DFT results

TaWVC3 (space group R3); HSE; atomic volume 10.3 Å3/atom